DFT results

- ordered Sn₁.₅Ge₀.₅SiN₄ (#6), +2% uniaxial strain along [001], other dimensions held: PBEsol+D3 conduction-band effective mass 0.22 m_0
- CsCl-type CoAl, at 1.5 GPa: PBE average volume per atom 11.5 Å3/atom
- ordered Cd₀.₂₅Zn₀.₇₅O (#160), +1.5% biaxial strain in the (0001) plane: PBEsol lattice parameter a 3.335 Å, cell parameter along the c axis 32.52 Å, ρ 5.926 g/cc, mean NN distance 1.992 Å, minimum first-shell coordination distance d_min of O 1.946 Å, maximum first-shell O–neighbour separation r_max 2.205 Å
- CoBrCl, nanosheet: r2SCAN softest optical mode frequency at q = 0 (negative if unstable) 80.84 cm^-1
- ordered Na₀.₇₅Rb₀.₂₅F (#221): PBE+D3 enthalpy of formation -2.65 eV/atom
- Ba3ZrTi2O9 (Amm2): r2SCAN enthalpy of formation -3.52 eV/atom
- BaCoFeAs₂ (#119): MACE-MPA-0 (machine-learned potential) (remark: without LO-TO splitting) maximum zone-center phonon frequency (no LO-TO splitting) 266 cm^-1
- Ba2CuSe3 (P-6): PBE+D3 DOS at the Fermi level 1.488 states/eV per atom
- Ni₃Al₄ (#12), -1.2% biaxial strain in the (100) plane: PET-OMAD-S (machine-learned potential) average volume per atom 14.0 Å3/atom
- ordered CsPbCl₁.₅Br₁.₅ (#47): PET-MAD-S 1.6 (machine-learned potential) θ_D^el 142.7 K
- FeCo₂NiB₂ (#8): PBEsol minimum first-shell coordination distance d_min of B 2.085 Å, maximum first-shell B–neighbour separation r_max 2.136 Å
- Hf₂PtZn (#99): PBE calculated energy band gap 0.00 eV
- ordered AlP₀.₇₅As₀.₂₅ (#8), +3.6% biaxial strain in the (001) plane, other dimensions held: r2SCAN calculated direct band gap 2.033 eV
- CuFeTa₂O₇ (#5): PBE magnetic moment per atom 0.42 Bohr magnetons per atom
- MnFePtNi₉ (#38), +3% uniaxial strain along [100]: PBEsol lattice parameter a 3.631 Å, length of lattice vector b 4.958 Å, cell parameter along the c axis 14.87 Å, ρ 10.35 g/cc, mean NN distance 2.435 Å, minimum first-shell coordination distance d_min of Ni 2.410 Å
- YBa₂Cu₃O₇ (#47), -1% uniaxial strain along [100]: PBEsol (remark: doubtful) density of electronic states g(E) within roughly 0.4 eV on either side of the Fermi level 0.331 states/eV per atom
- MgCoO₂ (#156): PBEsol ρ 4.121 g/cc, mean NN distance 1.956 Å, lattice parameter a 3.242 Å, cell parameter along the c axis 5.102 Å, mean bond length between the Co site and its 4 nearest neighbours 1.964 Å
- ordered AlSe₀.₅S₀.₅ (#156), +4.5% biaxial strain in the (0001) plane: PBE+D3(BJ) conduction-band effective mass 0.46 m_0
- Al₃As₂Sb (#156): PBE+D3 calculated energy band gap 0.71 eV
- CuGaOSe (#156): PBE+U calculated energy band gap 0.00 eV
- TiSi (#65), at 2.5 GPa: LDA calculated energy band gap 0.00 eV [experimental value: TiSi (Pnma) at ambient pressure: band gap = 0 eV (metallic, no gap)]
- cotunnite-type BaH₂: HSE06@PBE calculated energy band gap 3.63 eV
- wurtzite HgS, on the lattice of CdS: r2SCAN mean NN distance 2.545 Å, mean bond length between the Hg site and its 4 nearest neighbours 2.548 Å
- HfZr₂CN₂ (#156): PBE+rVV10L density of electronic states g(E) within roughly 0.2 eV on either side of the Fermi level 0.301 states/eV per atom